Relaxed structures from a DFT study of Sb on As's site at the As core of the 30° Shockley partial in GaAs (F-43m)

They can include metastable forms and reference structures, such as a clean host or a free molecule. Learned potentials proposed many of the starting structures, and made any amorphous part.

The defect in the dipole's cell (As287Ga288Sb), relaxed in r2SCAN:
576
Lattice="21.4436 -19.6645 0.9696 20.3312 19.6645 -0.8532 0 0 16.0337" pbc="T T T"
As 12.495 9.409 -0.358
Ga 28.723 10.218 -0.288
As 17.2 6.134 -0.182
As 24.152 6.12 -0.152
Ga 19.52 6.942 -0.151
Ga 26.458 6.933 -0.206
As 19.49 9.394 -0.163
As 26.427 9.384 -0.211
Ga 14.831 10.217 -0.232
Ga 21.806 10.204 -0.158
As 14.856 12.677 -0.205
Ga 24.112 13.468 -0.152
As 21.915 2.851 -0.071
Ga 17.275 3.683 -0.12
Ga 24.22 3.669 -0.097
As 21.803 12.657 -0.123
Ga 17.187 13.488 -0.132
As 24.13 15.921 -0.079
Ga 22.026 0.4 0.047
As 17.251 15.944 -0.047
Ga 19.581 16.778 -0.02
As 12.97 -0.458 0.143
Ga 15.216 0.413 0.053
Ga 26.86 -2.857 0.238
Ga 12.988 -2.921 0.285
As 29.294 -6.932 0.402
As 31.642 -3.583 0.395
Ga 10.732 -6.32 0.461
Ga 31.623 -6.064 0.495
As 10.762 -3.913 0.463
As 8.393 -7.013 0.593
Ga 6.094 -2.929 0.705
As 6.124 -0.462 0.825
Ga 33.999 -2.806 0.861
Ga 3.898 0.44 0.96
As 41.223 -0.423 1.098
Ga 38.933 0.412 1.159
As 4.191 2.887 1.187
Ga 6.524 3.728 1.171
As 34.161 -0.365 1.278
As 6.625 6.174 1.35
Ga 34.487 3.746 1.505
As 34.526 6.188 1.535
Ga 8.984 6.932 1.558
Ga 11.329 10.26 1.618
As 9.596 -0.656 1.747
As 11.466 2.817 1.68
As 32.189 2.994 1.674
As 13.697 6.135 1.725
Ga 29.909 6.993 1.671
As 29.892 9.432 1.692
Ga 13.773 3.677 1.79
Ga 27.68 3.676 1.85
As 27.623 6.132 1.79
Ga 16.024 6.95 1.806
As 16.005 9.406 1.786
As 22.962 9.387 1.842
Ga 18.329 10.215 1.838
Ga 25.272 10.198 1.803
As 25.263 12.649 1.833
As 18.438 2.858 1.912
As 25.383 2.855 1.911
Ga 20.75 3.671 1.922
As 20.682 6.123 1.863
Ga 22.994 6.935 1.853
As 18.341 12.671 1.875
Ga 20.66 13.487 1.892
As 23.219 -0.419 2.049
As 30.042 -0.408 1.955
Ga 25.52 0.402 2.01
As 20.709 15.943 1.976
Ga 23.026 16.773 1.956
As 16.278 -0.414 2.115
Ga 11.764 0.399 2.075
Ga 18.577 0.409 2.07
As 18.727 -16.788 2.208
Ga 21.037 -15.957 2.176
As 21.042 -3.684 2.191
Ga 16.408 -2.867 2.217
Ga 23.354 -2.869 2.193
As 21.104 -13.501 2.251
Ga 16.497 -12.669 2.311
Ga 23.424 -12.682 2.26
As 16.501 -10.219 2.334
As 23.448 -10.226 2.289
Ga 18.81 -9.405 2.29
Ga 25.772 -9.409 2.334
As 18.788 -6.952 2.273
As 25.765 -6.953 2.308
Ga 21.1 -6.137 2.258
As 14.116 -3.705 2.305
As 28.051 -3.677 2.285
Ga 30.372 -2.82 2.321
Ga 14.155 -6.159 2.35
Ga 28.092 -6.133 2.379
Ga 9.565 -3.036 2.396
Ga 32.169 0.654 2.376
As 30.45 -10.255 2.486
Ga 11.877 -9.445 2.465
As 11.862 -7.002 2.492
As 32.793 -6.93 2.536
Ga 7.234 -6.204 2.612
As 7.249 -3.761 2.666
Ga 7.477 0.292 2.717
Ga 35.136 -6.147 2.757
As 35.19 -3.69 2.843
Ga 37.546 -2.888 2.937
As 2.833 -0.424 2.974
Ga 0.548 0.421 3.034
As 37.789 -0.435 3.146
Ga 35.506 0.367 3.243
Sb 7.819 2.829 3.27
As 35.614 2.856 3.459
Ga 10.311 3.63 3.648
As 10.192 6.103 3.602
Ga 33.379 6.987 3.559
Ga 31.083 3.845 3.689
As 31.05 6.259 3.678
Ga 12.512 6.959 3.703
As 12.505 9.426 3.651
Ga 28.737 10.22 3.716
As 28.841 2.86 3.842
As 17.194 6.127 3.828
Ga 26.466 6.945 3.799
As 19.491 9.393 3.845
As 26.433 9.396 3.797
Ga 14.836 10.233 3.778
As 14.851 12.692 3.807
As 14.937 2.858 3.851
As 21.92 2.854 3.935
Ga 17.261 3.673 3.898
Ga 24.222 3.67 3.909
As 24.161 6.123 3.854
Ga 19.515 6.939 3.86
Ga 21.808 10.207 3.851
As 21.814 12.662 3.884
Ga 17.182 13.493 3.882
Ga 24.127 13.477 3.855
As 24.171 15.934 3.93
Ga 22.061 0.404 4.043
Ga 28.913 0.379 3.98
As 17.235 15.948 3.974
Ga 19.562 16.777 3.994
As 19.767 -0.417 4.065
As 26.627 -0.422 4.058
Ga 15.059 0.413 4.088
As 22.182 -16.782 4.173
Ga 17.574 -15.963 4.23
Ga 24.511 -15.95 4.188
As 17.577 -3.689 4.217
As 24.529 -3.689 4.221
Ga 19.878 -2.868 4.185
As 12.733 -0.435 4.196
As 17.638 -13.504 4.298
As 24.581 -13.496 4.269
Ga 19.948 -12.683 4.264
Ga 26.911 -12.682 4.332
As 19.964 -10.226 4.292
Ga 15.349 -9.412 4.35
Ga 22.28 -9.409 4.29
As 15.327 -6.964 4.339
As 22.264 -6.955 4.271
Ga 17.63 -6.141 4.279
Ga 24.584 -6.141 4.296
Ga 12.94 -2.885 4.298
Ga 26.848 -2.865 4.254
As 13.05 -10.243 4.436
As 26.949 -10.22 4.352
As 29.298 -6.931 4.41
As 31.659 -3.582 4.4
Ga 29.284 -9.404 4.462
Ga 10.672 -6.148 4.485
Ga 31.629 -6.064 4.502
As 10.639 -3.67 4.496
As 8.384 -6.997 4.601
Ga 6.157 -2.928 4.73
As 6.401 -0.473 4.821
Ga 34.04 -2.844 4.854
Ga 4.087 0.413 4.942
Ga 32.255 0.649 4.86
As 41.152 -0.423 5.128
Ga 38.864 0.416 5.202
As 4.217 2.875 5.226
As 34.379 -0.431 5.274
Ga 6.536 3.725 5.367
As 6.637 6.173 5.387
Ga 34.509 3.752 5.483
As 34.534 6.192 5.542
As 32.227 2.973 5.637
Ga 8.992 6.936 5.566
Ga 11.33 10.262 5.628
As 13.688 6.124 5.739
Ga 29.903 7.002 5.709
As 29.89 9.439 5.712
As 11.433 2.797 5.753
Ga 13.758 3.662 5.835
Ga 27.671 3.681 5.828
As 27.618 6.137 5.798
Ga 16.018 6.943 5.817
As 16.002 9.401 5.792
Ga 18.329 10.211 5.846
Ga 25.271 10.194 5.813
As 25.258 12.643 5.848
As 30.243 -0.351 5.948
As 18.444 2.859 5.92
As 25.376 2.855 5.92
Ga 20.754 3.672 5.929
As 20.684 6.124 5.87
Ga 22.996 6.934 5.858
As 22.962 9.385 5.85
As 18.344 12.666 5.879
Ga 20.663 13.486 5.897
Ga 18.595 0.409 6.042
Ga 25.482 0.402 6.048
As 20.715 15.942 5.975
Ga 23.029 16.779 5.952
As 16.304 -0.42 6.061
As 23.192 -0.422 6.076
As 18.712 -16.786 6.22
Ga 21.027 -15.954 6.187
As 21.039 -3.686 6.205
Ga 16.411 -2.872 6.21
Ga 23.35 -2.871 6.205
As 21.099 -13.499 6.261
Ga 16.503 -12.666 6.317
Ga 23.419 -12.675 6.274
As 16.503 -10.217 6.346
As 23.449 -10.219 6.298
Ga 18.811 -9.404 6.301
Ga 25.774 -9.402 6.344
As 18.787 -6.952 6.287
As 25.774 -6.944 6.315
Ga 14.161 -6.162 6.344
Ga 21.098 -6.138 6.269
As 14.119 -3.709 6.283
As 28.075 -3.658 6.29
Ga 30.401 -2.783 6.32
Ga 11.636 0.384 6.273
Ga 11.877 -9.447 6.439
As 11.866 -7.006 6.434
Ga 28.103 -6.119 6.386
As 30.451 -10.253 6.493
As 32.79 -6.928 6.548
Ga 7.231 -6.223 6.634
Ga 9.523 -3.008 6.619
As 7.228 -3.785 6.718
Ga 35.131 -6.144 6.778
As 35.175 -3.686 6.879
As 2.865 -0.418 6.916
Ga 7.348 0.432 6.939
Ga 37.526 -2.876 6.958
Ga 0.576 0.421 6.994
As 9.518 -0.611 7.248
As 37.705 -0.417 7.202
Ga 35.41 0.444 7.334
As 7.754 2.852 7.323
As 35.597 2.901 7.479
Ga 10.148 3.613 7.643
As 10.157 6.09 7.613
Ga 33.372 6.992 7.565
Ga 31.085 3.726 7.674
As 31.07 6.178 7.676
Ga 12.494 6.939 7.712
As 12.495 9.411 7.659
Ga 28.725 10.218 7.73
As 28.813 2.884 7.839
As 17.201 6.136 7.837
Ga 26.459 6.934 7.811
As 26.428 9.385 7.807
Ga 14.831 10.218 7.785
As 14.855 12.678 7.812
Ga 29 0.44 7.912
As 14.967 2.855 7.867
As 21.916 2.852 7.947
Ga 17.275 3.685 7.907
Ga 24.22 3.669 7.92
As 24.153 6.121 7.865
Ga 19.521 6.944 7.868
As 19.491 9.396 7.855
Ga 21.808 10.207 7.859
As 21.806 12.661 7.894
Ga 17.187 13.489 7.885
Ga 24.116 13.475 7.865
As 24.136 15.929 7.94
As 26.699 -0.41 8.034
As 17.25 15.944 7.971
Ga 19.58 16.778 7.998
As 19.725 -0.415 8.083
Ga 15.22 0.414 8.072
Ga 22.026 0.4 8.063
As 22.172 -16.783 8.18
Ga 17.575 -15.958 8.246
Ga 24.494 -15.953 8.197
As 17.561 -3.685 8.228
As 24.54 -3.682 8.226
Ga 19.865 -2.866 8.195
As 12.974 -0.457 8.162
As 17.637 -13.501 8.309
As 24.583 -13.496 8.273
Ga 19.947 -12.681 8.275
Ga 26.912 -12.67 8.349
As 19.968 -10.225 8.3
Ga 22.283 -9.407 8.3
As 15.312 -6.96 8.35
As 22.27 -6.952 8.279
Ga 17.619 -6.139 8.289
Ga 24.59 -6.136 8.302
Ga 12.989 -2.918 8.304
Ga 26.86 -2.857 8.254
As 13.029 -10.223 8.444
As 26.946 -10.212 8.366
Ga 15.337 -9.412 8.359
As 29.294 -6.932 8.42
As 31.642 -3.583 8.412
Ga 29.283 -9.404 8.471
Ga 10.731 -6.307 8.483
Ga 31.623 -6.064 8.513
As 10.758 -3.896 8.487
As 8.395 -7.014 8.612
Ga 6.099 -2.904 8.734
Ga 33.999 -2.806 8.878
As 6.138 -0.429 8.87
Ga 3.9 0.444 8.983
As 41.22 -0.424 9.117
Ga 38.931 0.412 9.178
As 4.214 2.887 9.224
As 34.161 -0.365 9.295
Ga 6.577 3.689 9.304
As 6.633 6.149 9.39
Ga 34.486 3.746 9.52
As 34.526 6.187 9.55
Ga 8.978 6.934 9.579
Ga 11.328 10.257 9.637
As 11.43 2.811 9.708
As 32.188 2.994 9.69
As 13.692 6.133 9.742
Ga 29.91 6.991 9.687
As 29.894 9.43 9.709
As 9.583 -0.621 9.776
Ga 13.747 3.677 9.82
As 27.623 6.132 9.806
Ga 16.021 6.948 9.825
As 16.002 9.403 9.803
Ga 25.273 10.199 9.82
As 18.441 2.857 9.933
As 25.384 2.855 9.927
Ga 20.752 3.672 9.94
Ga 27.681 3.676 9.866
As 20.683 6.124 9.88
Ga 22.995 6.936 9.87
As 22.963 9.388 9.859
Ga 18.328 10.214 9.856
As 18.34 12.67 9.892
As 25.264 12.651 9.85
Ga 20.66 13.487 9.91
As 30.041 -0.408 9.972
Ga 25.52 0.402 10.026
As 20.709 15.942 9.993
Ga 23.024 16.774 9.974
As 16.281 -0.416 10.133
As 23.219 -0.419 10.065
Ga 11.766 0.396 10.092
Ga 18.579 0.409 10.088
As 18.72 -16.789 10.228
Ga 21.028 -15.955 10.198
As 21.043 -3.684 10.207
Ga 16.41 -2.868 10.233
Ga 23.354 -2.868 10.208
As 21.101 -13.5 10.27
Ga 16.496 -12.669 10.327
Ga 23.421 -12.68 10.281
As 16.501 -10.219 10.35
As 23.446 -10.223 10.308
Ga 18.809 -9.404 10.306
As 18.788 -6.952 10.289
As 25.764 -6.948 10.326
Ga 21.1 -6.136 10.273
As 14.118 -3.705 10.322
As 28.051 -3.676 10.302
Ga 30.372 -2.82 10.338
Ga 25.768 -9.402 10.355
Ga 14.157 -6.16 10.367
Ga 28.091 -6.131 10.397
Ga 9.556 -3.011 10.418
Ga 32.169 0.654 10.393
As 30.448 -10.254 10.504
Ga 11.877 -9.444 10.48
As 11.864 -7.001 10.507
As 32.792 -6.932 10.554
Ga 7.235 -6.204 10.629
As 7.251 -3.759 10.682
Ga 35.134 -6.149 10.775
Ga 7.492 0.413 10.757
As 35.189 -3.691 10.86
Ga 37.544 -2.89 10.954
As 2.83 -0.425 10.991
Ga 0.546 0.421 11.052
As 37.787 -0.437 11.163
Ga 35.504 0.366 11.26
As 7.798 2.826 11.279
As 35.61 2.855 11.476
Ga 10.171 3.588 11.634
As 10.163 6.074 11.615
Ga 33.379 6.986 11.575
Ga 31.083 3.845 11.706
As 31.051 6.259 11.695
Ga 12.493 6.933 11.72
As 12.494 9.407 11.668
Ga 28.739 10.217 11.732
As 17.192 6.126 11.845
Ga 26.467 6.945 11.816
As 26.434 9.396 11.813
Ga 14.827 10.221 11.795
As 14.846 12.684 11.824
As 14.93 2.854 11.866
As 28.841 2.86 11.858
Ga 17.257 3.672 11.914
Ga 24.224 3.67 11.926
As 24.162 6.123 11.871
Ga 19.515 6.939 11.876
As 19.491 9.394 11.862
Ga 21.809 10.209 11.867
As 21.817 12.666 11.901
Ga 17.178 13.488 11.899
Ga 24.131 13.484 11.872
As 24.18 15.944 11.945
Ga 28.913 0.38 11.997
As 21.923 2.853 11.952
As 17.232 15.944 11.991
Ga 19.559 16.774 12.01
As 19.769 -0.418 12.082
As 26.627 -0.421 12.075
Ga 15.058 0.41 12.105
Ga 22.063 0.403 12.06
As 22.177 -16.782 12.19
Ga 17.568 -15.963 12.248
Ga 24.506 -15.951 12.203
As 17.578 -3.691 12.234
As 24.528 -3.685 12.238
Ga 19.88 -2.869 12.202
As 12.734 -0.437 12.214
As 17.635 -13.504 12.315
As 24.58 -13.495 12.286
Ga 19.944 -12.68 12.281
As 19.962 -10.224 12.309
Ga 22.277 -9.406 12.307
As 22.263 -6.952 12.288
Ga 17.631 -6.142 12.296
Ga 24.581 -6.136 12.313
Ga 12.941 -2.886 12.314
Ga 26.848 -2.864 12.271
Ga 26.912 -12.679 12.351
As 26.947 -10.217 12.369
Ga 15.349 -9.413 12.366
As 15.328 -6.965 12.355
As 29.297 -6.93 12.427
As 31.658 -3.582 12.417
As 13.051 -10.244 12.451
Ga 29.282 -9.403 12.479
Ga 10.673 -6.148 12.498
Ga 31.628 -6.064 12.519
As 10.639 -3.669 12.508
As 8.386 -7 12.615
Ga 6.168 -2.906 12.734
As 6.414 -0.441 12.827
Ga 34.039 -2.845 12.871
Ga 32.255 0.649 12.877
Ga 4.088 0.417 12.952
As 41.148 -0.425 13.143
Ga 38.861 0.415 13.218
As 4.243 2.874 13.218
As 34.378 -0.432 13.292
Ga 6.593 3.679 13.263
As 6.642 6.143 13.382
Ga 34.508 3.752 13.502
As 34.534 6.192 13.56
Ga 8.983 6.933 13.577
Ga 11.327 10.258 13.644
As 11.387 2.785 13.74
As 32.226 2.973 13.655
Ga 29.904 7.002 13.726
As 29.89 9.438 13.729
Ga 13.727 3.651 13.836
Ga 27.672 3.681 13.845
As 13.679 6.114 13.754
As 27.618 6.136 13.815
Ga 16.012 6.937 13.833
As 15.998 9.395 13.809
Ga 25.27 10.193 13.829
As 18.447 2.857 13.932
As 25.377 2.855 13.937
Ga 20.756 3.671 13.943
As 20.685 6.123 13.886
Ga 22.996 6.933 13.874
As 22.961 9.385 13.867
Ga 18.325 10.208 13.862
As 25.257 12.642 13.864
As 18.342 12.664 13.895
Ga 20.662 13.485 13.912
As 30.243 -0.351 13.965
As 20.715 15.941 13.99
Ga 23.03 16.778 13.965
As 16.304 -0.422 14.077
As 23.192 -0.421 14.094
Ga 18.595 0.408 14.059
Ga 25.483 0.402 14.065
As 18.707 -16.786 14.236
Ga 21.019 -15.953 14.2
As 21.039 -3.686 14.223
Ga 16.412 -2.874 14.226
Ga 23.349 -2.87 14.223
As 21.097 -13.498 14.276
Ga 16.502 -12.666 14.335
Ga 23.416 -12.672 14.287
As 23.447 -10.216 14.313
Ga 18.81 -9.403 14.319
As 18.786 -6.951 14.305
As 25.772 -6.938 14.33
Ga 21.097 -6.138 14.287
As 14.12 -3.711 14.299
As 28.074 -3.657 14.307
Ga 30.401 -2.783 14.336
Ga 11.628 0.38 14.288
As 16.503 -10.217 14.364
Ga 25.77 -9.394 14.356
As 11.868 -7.011 14.446
Ga 14.162 -6.164 14.36
Ga 28.103 -6.117 14.402
As 30.449 -10.256 14.509
Ga 11.878 -9.451 14.454
As 32.789 -6.931 14.564
Ga 7.229 -6.225 14.644
Ga 9.524 -3.021 14.632
As 7.227 -3.788 14.721
Ga 35.129 -6.146 14.795
As 35.174 -3.688 14.896
As 2.865 -0.418 14.926
Ga 37.525 -2.878 14.975
Ga 0.576 0.421 15.005
Ga 7.353 0.429 14.954
As 37.705 -0.418 15.219
As 9.518 -0.629 15.261
As 7.757 2.853 15.274
Ga 35.41 0.444 15.351
As 35.598 2.901 15.497
As 10.156 6.087 15.624
Ga 33.371 6.992 15.583
Ga 10.149 3.61 15.656
Ga 31.085 3.726 15.692
As 31.07 6.179 15.693
Ga 12.493 6.936 15.729
Ga 28.999 0.44 15.93
As 14.967 2.852 15.863
As 28.813 2.884 15.857
As 19.724 -0.415 16.1
As 26.699 -0.41 16.051
As 22.176 -16.782 16.182
Ga 24.498 -15.951 16.188
As 17.56 -3.685 16.245
As 24.54 -3.682 16.244
Ga 19.865 -2.866 16.212
Ga 17.575 -15.958 16.264
As 17.636 -13.501 16.326
As 24.583 -13.495 16.282
Ga 19.947 -12.681 16.292
Ga 26.912 -12.668 16.339
As 19.967 -10.225 16.318
Ga 22.283 -9.406 16.317
As 22.27 -6.952 16.296
Ga 17.618 -6.138 16.307
Ga 24.59 -6.136 16.32
As 26.945 -10.21 16.368
Ga 15.337 -9.412 16.376
As 15.312 -6.96 16.368
As 13.028 -10.223 16.461
Ga 29.283 -9.405 16.485
